## GaN, gallium–nitrogen divacancy (V(Ga)–V(N)), charge +1, spin 1/2, about C1 symmetry, nucleus: Ga with 4 N at 1.94 to 1.95 Å, 3.5 Å from the atom with the most spin
r2SCAN on HSE06 geometries results
remark: the isotropic part lacks core polarization; in a test radical the isotropic part was over 25% off the all-electron value
isotropic ⁶⁹Ga hyperfine coupling a: -8.78 MHz
axial ⁶⁹Ga hyperfine coupling b (A∥ = a + 2b): 0.47 MHz